Computed values

We ran r²SCAN on CsNaK2Cl4 (Amm2, #38) and found that its Na–neighbour distance averaged over the 8 closest atoms is 3.422 Å.